First-principles data

crystal, symmetry, system, theory, remark, result
"free-standing HfO2 slab (parent phase: monoclinic P21/c, orientation: (001), cation layers: 3)", -, bare, r²SCAN+rVV10, not checked against measurements; it may have no barrier to the lower form; only metastable, surface energy γ (mean of both faces) 2.24 J m⁻²; ΔE_tot w.r.t. the bulk P21/c phase 1228.0 meV per cation; relative energy (vs. this slab's lowest-energy structure found) 173 meV per cation; abs(E_vac(top face) − E_vac(bottom face)) 0.24 eV
bixbyite In2O3, Ia-3, "Hf on In's site next to interstitial O, charge -1, on the In site with 6 O at 2.13 to 2.23 Å, atom: In with 7 O at 2.14 to 2.59 Å, 2.1 Å from the defect", HSE06 ΔSCF on r²SCAN geometries, "such values missed their lab check, which had only other elements", In 3d binding energy shift with respect to the corresponding site in the pristine bulk -0.58 eV; In 3d binding energy minus its site-averaged value in the defect-free lattice -0.57 eV
interstitial C atom located within the sheet of suspended monolayer InSe, -, -, HSE06, the same atoms are lower as another defect; not checked against measurements, formation energy when neutral (from graphite) 4.78 eV
quartz (O2Si), "P3221, No. 154", "fluorine interstitial neighboring substitutional boron on the silicon site, charge -1, spin 1/2, about C1 symmetry, nucleus: F with 1 Si at 1.64 Å, part of the defect, 2.36 Å from the atom with the most spin", HSE06, in a test radical the isotropic part was over 25% off the all-electron value, Fermi contact hyperfine constant for ¹⁹F 1.38 MHz; anisotropic ¹⁹F hyperfine constant b (A∥ = a + 2b) 8.96 MHz
"Mo/Rh(111) (single adatom, B step, triangular microfacet)", -, -, transition-state theory on r²SCAN+rVV10 with PBEsol's prefactor, "this method missed its lab check on barriers; the adatom is metastable, as it's lower once it enters or rearranges the surface; the slab's magnetism may be an artefact", hop frequency per pathway along the bottom of the step at 25 °C 1800 s⁻¹; hop frequency per pathway along the bottom of the step at 100 °C 110000 s⁻¹; hop frequency per pathway along the bottom of the step at 250 °C 1.3e+07 s⁻¹; hop frequency per pathway along the bottom of the step at 400 °C 1.7e+08 s⁻¹
interstitial H in amorphous In-Ga-Zn oxide (In:Ga:Zn = 2:1:3), -, "mean over samples, Fermi level at the conduction band minimum, against ½H2", r2SCAN, "a learned potential made the glass; the activation energy is too high, to judge by measurements", "formation energy of the most stable site plus percolation barrier for migration, charge +1 -0.07 eV"
"cyclo[CH2CH2CH2CH2CH] adsorbed on MoSi2(112), tetragonal polymorph, Si-terminated", -, -, RPBE//rev-vdW-DF2, the same calculation in rev-vdW-DF2 missed its lab check, E_form using CH4 gas and H2 gas as references 4.14 eV
unsupported 6-cation-layer (001) slab cleaved from ferroelectric o-ZrO2 (Pca21), -, "polar axis c, in-plane lattice relaxed, with areas as cut, bare, faces named by its polarization as cut", PBEsol on r²SCAN+rVV10 geometries, not checked against measurements, energy of the parent bulk crystal relative to the bulk monoclinic (P21/c) phase 52.3 meV per cation